DFT results

Crystal  System  Theory  Result
complex of MoH2(O)2 with SiH3Br formed when MoH(O)2Br and SiH4 exchange ligands in the gas phase  calculated as a singlet  ωB97X-D3(BJ)  Mo-Br internuclear distance for the bond broken in going from reactants to products 2.75 Å; MBO(Mo–Br) for the bond broken during the reaction 0.45; Si-H internuclear distance for the bond broken in going from reactants to products 2.62 Å; MBO(Si–H) for the bond broken during the reaction 0.03; molybdenum–hydrogen distance for the bond that the reaction forms 1.72 Å; MBO of the Mo–H bond that forms in the reaction 0.88
protolysis reaction MoBr4(g) + (CH3)3CNH2(g) → Mo((CH3)3CNH)Br3(g) + HBr(g)  -  ωB97X-D3(BJ)  d(Mo-Br) for the reacting bond of reactant 1 2.36 Å; Mo–Br Mayer bond order in the first reactant (reacting bond) 1.17; Hirshfeld partial charge on the Mo atom of the first reactant 0.49 e; H–N bond length (reacting bond, second reactant) 1.02 Å; Mayer's bond order for the reacting hydrogen-nitrogen bond in the second-listed reactant 0.99